non-crystalline Si3N4 with 4.3 surface NH2 and 4.3 surface NH per square nanometer, trichloro(cyclopentadienyl)hafnium adsorbed on a full inhibitor layer of acetic acid (bound by AcOH + NH2* → C2H3O2* + NH3; 4.3 per nm²), less one molecule per cell,, 1.16 nm² supercell; transition-state theory on ωB97M-V//r2SCAN+rVV10 (remark: not checked against measurements; one patch of a glass that a learned potential made; the slab has a lower form; with estimated vibrations); activation energy of non-dissociative desorption at 250 °C (Arrhenius): 1.71 eV; log10 k_des (k_des in s⁻¹) for desorption of the intact molecule at 150 °C: -0.8; log10 k_des (k_des in s⁻¹) for desorption of the intact molecule at 250 °C: 3.1; log10 k_des (k_des in s⁻¹) for desorption of the intact molecule at 350 °C: 5.7
bare (110) face of tungsten, methoxo(methyl)bis(methylcyclopentadienyl)hafnium adsorbed on a full inhibitor layer of trimethoxy(propyl)silane (bound by Si(nPr)(OMe)3 → SiC5H13O2* + CH2O* + ½ H2; 2.0 per nm²), 1.48 nm² supercell; transition-state theory on optB88-vdW//r2SCAN+rVV10 (remark: not checked against measurements; with estimated vibrations); activation energy of non-dissociative desorption at 250 °C (Arrhenius): 1.27 eV; log10 k_des (k_des in s⁻¹) for desorption of the intact molecule at 150 °C: 3.6; log10 k_des (k_des in s⁻¹) for desorption of the intact molecule at 250 °C: 6.5; log10 k_des (k_des in s⁻¹) for desorption of the intact molecule at 350 °C: 8.5
amorphous HfO2 surface with an OH density of 6.7 nm⁻², isopropanol adsorbed, 1.19 nm² supercell; transition-state theory on HSE06-D3(BJ)//r2SCAN+rVV10 (remark: not checked against measurements; one patch of a glass that a learned potential made); activation energy of non-dissociative desorption at 250 °C (Arrhenius): 1.14 eV; log10 k_des (k_des in s⁻¹) for desorption of the intact molecule at 150 °C: 3.6; log10 k_des (k_des in s⁻¹) for desorption of the intact molecule at 250 °C: 6.3; log10 k_des (k_des in s⁻¹) for desorption of the intact molecule at 350 °C: 8.0; log10 k_des (k_des in s⁻¹) for desorption of the intact molecule at 450 °C: 9.3
bare (0001) face of ruthenium, tetrakis(dimethylamido)hafnium adsorbed on a full inhibitor layer of diethyl sulfide (bound by Et2S → C2H5S* + C2H5*; 2.5 per nm²), 1.57 nm² supercell; transition-state theory on r2SCAN+rVV10 (remark: not checked against measurements; with estimated vibrations); activation energy of non-dissociative desorption at 250 °C (Arrhenius): 0.78 eV; log10 A (s⁻¹), molecular desorption, 250 °C: 19.1; log10 k_des (k_des in s⁻¹) for desorption of the intact molecule at 150 °C: 9.8; log10 k_des (k_des in s⁻¹) for desorption of the intact molecule at 250 °C: 11.6; log10 k_des (k_des in s⁻¹) for desorption of the intact molecule at 350 °C: 12.8
amorphous SiO2 surface with an OH density of 4.1 nm⁻², H2 adsorbed on a full inhibitor layer of acetic acid (bound by AcOH + OH* → C2H3O2* + H2O; 3.4 per nm²), 1.45 nm² supercell; transition-state theory on optB88-vdW//r2SCAN+rVV10 (remark: r2SCAN+rVV10 missed its lab check on layers' densities and losses; one patch of a glass that a learned potential made; the slab has a lower form); activation energy of non-dissociative desorption at 250 °C (Arrhenius): 0.06 eV; log10 k_des (k_des in s⁻¹) for desorption of the intact molecule at 150 °C: 12.1; log10 k_des (k_des in s⁻¹) for desorption of the intact molecule at 250 °C: 12.3; log10 k_des (k_des in s⁻¹) for desorption of the intact molecule at 350 °C: 12.3; log10 k_des (k_des in s⁻¹) for desorption of the intact molecule at 450 °C: 12.4
amorphous Ta2O5 with 4.7 OH per nm², tricarbonyl(trimethylenemethane)ruthenium adsorbed on a full inhibitor layer of acetylacetone (enol) (bound by Hacac + OH* → C5H7O2* + H2O; 3.1 per nm²), less one molecule per cell,, 1.27 nm² cell; transition-state theory on HSE06-D3(BJ)//r2SCAN+rVV10 (remark: not checked against measurements; one patch of a glass that a learned potential made; the slab has a lower form; with estimated vibrations); activation energy of non-dissociative desorption at 250 °C (Arrhenius): 0.84 eV; log10 k_des (k_des in s⁻¹) for desorption of the intact molecule at 150 °C: 7.5; log10 k_des (k_des in s⁻¹) for desorption of the intact molecule at 250 °C: 9.5; log10 k_des (k_des in s⁻¹) for desorption of the intact molecule at 350 °C: 10.8
amorphous Al2O3 with 7.2 OH per nm², SiHCl3 adsorbed, 1.11 nm² cell; transition-state theory on rev-vdW-DF2//r2SCAN+rVV10 (remark: not checked against measurements; includes a surface proton's move; one patch of a glass that a learned potential made; the slab has a lower form); activation energy of non-dissociative desorption at 250 °C (Arrhenius): 0.71 eV; log10 k_des (k_des in s⁻¹) for desorption of the intact molecule at 150 °C: 9.1; log10 k_des (k_des in s⁻¹) for desorption of the intact molecule at 250 °C: 10.7; log10 k_des (k_des in s⁻¹) for desorption of the intact molecule at 350 °C: 11.8; log10 k_des (k_des in s⁻¹) for desorption of the intact molecule at 450 °C: 12.6
bare (110) face of molybdenum, tricarbonyl(cycloheptatriene)molybdenum adsorbed on a full inhibitor layer of bis(dimethylamino)dimethylsilane (bound by SiMe2(NMe2)2 → SiC6H17N2* + ½ H2; 2.0 per nm²), less one molecule per cell,, 1.54 nm² supercell; transition-state theory on rev-vdW-DF2//r2SCAN+rVV10 (remark: not checked against measurements; the adsorbed molecule has taken so much charge that it has all but reacted; with estimated vibrations); activation energy of non-dissociative desorption at 250 °C (Arrhenius): 5.35 eV; log10 k_des (k_des in s⁻¹) for desorption of the intact molecule at 150 °C: -42.4; log10 k_des (k_des in s⁻¹) for desorption of the intact molecule at 250 °C: -30.2; log10 k_des (k_des in s⁻¹) for desorption of the intact molecule at 350 °C: -22.0
amorphous TiO2 with 4.1 OH per nm², bis(ethylbenzene)molybdenum adsorbed, 1.46 nm² cell; transition-state theory on r2SCAN+rVV10 (remark: not checked against measurements; an electron probably moves on adsorption; one patch of a glass that a learned potential made; the adsorbed molecule is an ion); activation energy of non-dissociative desorption at 250 °C (Arrhenius): 1.57 eV; log10 A (s⁻¹), molecular desorption, 250 °C: 18.5; log10 k_des (k_des in s⁻¹) for desorption of the intact molecule at 150 °C: -0.2; log10 k_des (k_des in s⁻¹) for desorption of the intact molecule at 250 °C: 3.4; log10 k_des (k_des in s⁻¹) for desorption of the intact molecule at 350 °C: 5.8; log10 k_des (k_des in s⁻¹) for desorption of the intact molecule at 450 °C: 7.5
hydroxylated m-ZrO2(-111) slab carrying 4.5 bridging OH per nm², MoO2Cl2 adsorbed on a full inhibitor layer of butanal (bound by butanal + H* → C4H9O*; 3.0 per nm²), 1.33 nm² supercell; transition-state theory on ωB97M-V//r2SCAN+rVV10 (remark: not checked against measurements; it binds more strongly between the inhibitors; rates may be too high at low temperature; with estimated vibrations); activation energy of non-dissociative desorption at 400 °C (Arrhenius): 1.41 eV; log10 k_des (k_des in s⁻¹) for desorption of the intact molecule at 250 °C: 5.0; log10 k_des (k_des in s⁻¹) for desorption of the intact molecule at 400 °C: 8.0; log10 k_des (k_des in s⁻¹) for desorption of the intact molecule at 550 °C: 9.9